Q: What does PBEsol on HSE06 geometries give for the model's 2 Hf atoms bonded to five O in the amorphous HfO2 in a stack of HfO2-covered, indium-terminated InP(001) (remark: atoms' shifts narrowly missed their lab check; one small model of the interface; the frozen core made Hf's shifts 21% too large in test molecules)?
A: The site-averaged Hf 4f XPS binding energy shift from the mean peak position inside the amorphous HfO2 (initial-state approximation) is -0.12 eV, the min ΔEB(Hf 4f, initial state) relative to the amorphous HfO2 interior mean is -0.23 eV and the maximum initial-state Hf 4f binding energy minus the corresponding average inside the amorphous HfO2 is -0.01 eV.

Q: What does r²SCAN on HSE06 geometries give for a Ga–N defect pair (Ga_Zn–N_O) in IGZO (P2/m, #10) (Ga and Zn ordered in rows, charge +1, spin 1/2, on the O site with 2 Ga and 2 Zn at a mean 2.03 Å, about Cs symmetry, nucleus: O with 2 Ga at 1.91 Å and 1 Zn at 2.02 Å, 2.88 Å from the atom with the most spin) (remark: in a test radical the isotropic part was over 25% off the all-electron value)?
A: The ¹⁷O hyperfine coupling (Axx + Ayy + Azz)/3 is -10.7 MHz and the b(¹⁷O) in A∥ = a + 2b is -3.99 MHz.

Q: What does r2SCAN meta-GGA give for a C dangling bond (backed by three C, a C on a Si site of the top layer) with added OH near the interface of SiO2 on the polar faces of 4H-SiC (model 4) (1.1 Å from the SiO2/4H-SiC(0001) Si-face interface (interface 1), on the 4H-SiC side) (remark: one site in one model; this method missed its lab check)?
A: The d(O-H), q = 0 is 0.967 Å, the harmonic O-H bond-stretching frequency, q = 0 is 3698 1/cm, the anharmonic O-H stretch vibration wavenumber, q = 0 is 3509 1/cm, the harmonic ν(O-D) at q = 0 is 2692 1/cm and the O-D local vibrational mode (LVM) frequency with anharmonic correction, charge state 0 is 2591 1/cm.

Q: What does HSE06 hybrid DFT give for aluminum-substituted HfO2 in the ferroelectric o-phase (Pca21) with a cation doping level of 6.25%, a compensating vacancy concentration of 1.56% of O sites and sequential dopant filling of adjacent (001) cation layers (no applied stress or strain, modeled with a Hf30Al2O63 cell) (remark: not checked against measurements)?
A: The Hill average of the bulk modulus, KH is 191 GPa and the isotropic aggregate shear modulus, (GV + GR)/2 is 101 GPa.

Task: estimate the r²SCAN + T-matrix and Boltzmann transport result for a Na interstitial defect (Na_i) in corundum (alumina) (charge state +1, free-carrier scattering neglected, defect concentration 1 × 10²⁰ cm⁻³) (remark: this method missed its lab check on dopants that give free carriers; the defect's scattering is probably a little low).
Answer: avg. phonon-defect relaxation rate 1/τ_def (f = 2 THz) 0.27 ns⁻¹, avg. phonon-defect relaxation rate 1/τ_def (f = 3 THz) 1.4 ns⁻¹, avg. phonon-defect relaxation rate 1/τ_def (f = 4 THz) 4.7 ns⁻¹, avg. phonon-defect relaxation rate 1/τ_def (f = 6 THz) 47 ns⁻¹, avg. phonon-defect relaxation rate 1/τ_def (f = 8 THz) 140 ns⁻¹ and avg. phonon-defect relaxation rate 1/τ_def (f = 12 THz) 160 ns⁻¹

Q: What does transition-state theory on rev-vdW-DF2//r²SCAN+rVV10 give for the reaction CoCp(CO)2 → C7H4CoO2* + H* (by C-H scission; CoCp(CO)2 = dicarbonyl(cyclopentadienyl)cobalt) on clean tungsten (110) surface (surface cell area 1.13 nm², p = 10 Pa) (remark: this method missed its lab check on sticking probabilities; the adsorbed molecule has a nearly broken bond; with estimated vibrations)?
A: The log k (base 10, k in s⁻¹) for the surface reaction from the adsorbed state at 250 °C is 3.4.

Q: What does r²SCAN on r²SCAN+rVV10 geometries give for reacted MoOCl4 (split into Cl3MoO (on Al and Ni) and Cl (on Al and Ni)) on clean NiAl(110) (adsorbed at an areal density of 1.08/nm²) (remark: other products may be lower)?
A: The Φ (with adsorbate) is 4.86 eV.

Task: estimate the rev-vdW-DF2//r²SCAN+rVV10 result for the reaction [C2H3O2]* + RuCpEt(CO)2 → [C2H3O2]Ru(C5H5)Et(CO)* + CO (RuCpEt(CO)2 = dicarbonyl(cyclopentadienyl)(ethyl)ruthenium) at a full inhibitor layer of acetic acid (bound by AcOH + NH2* → C2H3O2* + NH3; 4.3 per nm²) on amorphous Si3N4 with 4.3 NH2 and 4.3 NH per nm² (1.16 nm² cell) (remark: not checked against measurements; from a constrained structure, not a true saddle; its edge-sharing tetrahedra may be unusually reactive; one patch of a glass that a learned potential made; the slab has a lower form).
Answer: apparent activation energy relative to the separated reactants 1.46 eV and ETS − EIS, with the adsorbed state as initial state (IS) 2.19 eV

Task: estimate the r²SCAN+rVV10 result for (Sc, V) co-doped monoclinic ZrO2 (P21/c) with 6.25% Sc and 6.25% V on the cation sites (relaxed lattice parameters and positions (zero stress), one Zr28Sc2V2O64 SQS, no configurational averaging).
Answer: crystal density 5.619 g/cm3 and effective polar phonon frequency 337 1/cm

Q: What does r2SCAN meta-GGA give for Ta on Ru's site in amorphous Ru37Ta37N26 (mean over sites) (remark: not checked against measurements; a learned potential made the glass; only 2 sites gave a value)?
A: The substitution energy relative to bulk Ta and bulk Ru is -0.03 eV.

Task: estimate the HSE06 hybrid DFT result for wurtzite Al0.67Sc0.33N alloyed with Zn at 2.08% of the metal sites and O at 2.08% of the non-metal sites (relaxed lattice parameters and positions (zero stress), one Al31Sc16ZnN47O SQS, no configurational averaging) (remark: not checked against measurements).
Answer: a lattice parameter 3.269 Å and unit-cell parameter c 4.979 Å

Q: What does HSE06 on r²SCAN+rVV10 geometries give for a free-standing (100) slab of polar orthorhombic (Pca21) HfO2 with 6 cation layers (polar axis along c, 1 O replaced by NH on each surface per 25 Å² cell) (remark: not checked against measurements)?
A: The γ_surf (mean of both faces, relative to the crystal and free NH3 and H2O at 0 K) is 2.1 J/m², the E_form referenced to monoclinic P21/c bulk and free molecular NH3 and H2O at 0 K is 636.6 meV per cation, the polymorph energy of the bulk from which the slab was cut, measured from the monoclinic (P21/c) bulk is 72.4 meV per cation and the formation energy per NH replacing one O of the pristine slab, using NH3 and producing H2O (negative if favorable) is 0.981 eV.

Task: estimate the PBEsol on rescaled r²SCAN geometries result for a free-standing 1.37 nm thick (100) film of ZrN (Fm-3m) (6 atomic layers).
Answer: electronic density of states at the Fermi energy, N(EF) 0.269 states/(eV atom)

Q: What does r²SCAN+rVV10 give for an inhibitor layer of (diethylamino)trimethylsilane (bound by SiMe3(NEt2) → SiC7H18N* + ½ H2) on bare Ru(0001) (1.57 nm² cell, 0.6 molecules per nm²) (remark: a molecule has in effect broken)?
A: The ⟨d(Si–Ru)⟩ for bonds to the surface is 2.65 Å, the ⟨d(C–Ru)⟩ for bonds to the surface is 2.10 Å, the ⟨d(N–Ru)⟩ for bonds to the surface is 2.23 Å, the mean Bader charge of the largest adsorbed fragment of a molecule is -0.24 e and the μ_cell(inhibited) − μ_cell(uninhibited), positive for the positive end outward is 1.01 e Å.

Q: What does r²SCAN ΔSCF on r²SCAN+rVV10 geometries give for a C atom (in C4H13AlN; bonded to 3 H and N; one of 2 alike) of reacted AlH3(NEtMe2) (split into C4H13AlN (on Cu) and H (on Cu)) on adsorbate-free Cu(111) (adsorbed at an areal density of 1.14/nm²) (remark: not checked against measurements; other products may be lower)?
A: The initial-state part of the C 1s shift (relative to C bonded to 3 H and N in gaseous AlH3(NEtMe2), after adding the adsorbate-free surface's work function) is 1.29 eV.

Q: What does r2SCAN meta-GGA give for a Ru interstitial defect (Ru_i) in LiNbO3-type lithium tantalate (remark: the spin is unsure; a lower state may be missing)?
A: The unpaired electron count at charge +6 is 2, the unpaired electron count at charge +5 is 3, the unpaired electron count at charge +4 is 2, the unpaired electron count at charge +3 is 1, the unpaired electron count at charge +2 is 0.0 and the unpaired electron count at charge +1 is 1.

Q: What does DLPNO-CCSD(T)/CBS//B3LYP-D4 plus ωB97M-V/SMD solvation give for the aqueous cleavage of the Ge-O bond of Ge(OH)3-OSiH3 (a cluster model of SiGe's oxide) by acid hydrolysis with H3O⁺ (3 further explicit waters, etchant at 1 mol/L, associative path) (remark: this method missed its lab check; probably too high, as the hydronium must stay beside the bond)?
A: The activation free energy at 25 °C (largest rise from the reactants or any earlier minimum) is 68.8 kJ mol⁻¹ and the base-10 logarithm of the per-bond Eyring rate in s⁻¹ at 25 °C and an etchant concentration of 1 mol L⁻¹ is 0.7.

Q: What does r²SCAN-D4//ωB97X-D3(BJ) give for the gas-phase ion-pair formation e⁻ + W(CO)4(PF3) → W(CO)3(PF3)⁻ + CO⁺ + e⁻ (remark: not checked against measurements)?
A: The thermochemical onset at 0 K is 13.70 eV.

Q: What does r²SCAN+rVV10 give for Sc-doped wurtzite GaN with Sc on 41.7% of cation sites ((0001) film, -3% biaxial strain, one Ga28Sc20N48 SQS, single-domain)?
A: The clamped-ion piezoelectric constant e33 is -1.05 C/m2, the ion-relaxation contribution to e33 is 1.97 C/m2 and the clamped-ion elastic constant C33 is 375 GPa.

Task: estimate the a collision-limit estimate on CCSD(T)//PBE0-D3(BJ) result for the gas-phase reaction HfCl3(SH) → HfCl3 + SH (remark: not checked against measurements).
Answer: log10(k∞,max/s⁻¹) at 200 °C -25.6, log10(k∞,max/s⁻¹) at 300 °C -18.2 and log10(k∞,max/s⁻¹) at 400 °C -13.0

Q: What does HSE06-D3(BJ)//r²SCAN+rVV10 give for the etch step (*O)2Si(CH3)2 + HF(g) → (*O)2SiF(CH3) + CH4(g) (HF replacing CH3) on amorphous SiO2 surface bearing 4.1 Si-CH3 groups per square nanometer (site: Si, initial bonds: O 1.64 Å, O 1.65 Å, C 1.84 Å, C 1.85 Å, bond broken: 1.84 Å, cell area: 1.45 nm²) (remark: may include the release of crowding strain; one patch of a glass that a learned potential made; one site of one small amorphous model)?
A: The theoretical post-step slab gap (thin slab, incl. surface states, free of gaseous products) is 7.39 eV, the highest occupied eigenvalue of the reacted slab, referenced to the vacuum level, with no gas-phase products present is -8.39 eV and the E_LUMO − E_vac of the slab (after the step, any gaseous product desorbed) is -1.00 eV.

Q: What does r2SCAN meta-GGA give for Ti on Mo's site in MoN (Pnma) (remark: not checked against measurements; the perfect host can distort, which makes this less sure)?
A: The defect formation energy of dissolved Ti, chemical potentials fixed by bulk Ti and bulk Mo is -2.46 eV.

Task: estimate the DFT (PBEsol) result for polar orthorhombic (Pca21) ZrO2 with La on 12.5% of the cation sites and compensating vacancies on 3.12% of the O sites, with the dopants filling adjacent cation planes in turn, normal to the polar phase's b axis (stress-free, Zr28La4O62 cell, single domain, axis 1 the long one and 3 along the polarization as counted from fluorite) (remark: not checked against measurements; linear only in small strains; functionals disagree widely).
Answer: d33 -2.2 pm/V and substrate-clamped piezoelectric response d33,f along c -3.18 pm/V

Task: estimate the HSE06 ΔSCF on r²SCAN+rVV10 geometries result for an O atom (in C7H5CoO2; bonded to C) of reacted CoCp(CO)2 (inserted into a surface Si-Si bond) on 2×1-reconstructed Si(100) slab with both atoms of every dimer singly F-terminated (adsorbed at an areal density of 0.85/nm²) (remark: its lab check passed, but had no case like this; other products may be lower).
Answer: EB(O 1s) (adsorbate-free surface E_vac = 0, calibrated to one experimental line) 538.85 eV